DFT results

compound	theory	calculated smallest valence-to-conduction band separation at the same k-point [eV]	calculated band gap with SOC [eV]
gamma0-Li2ZnSiO4	HSE06 hybrid DFT	5.85	5.84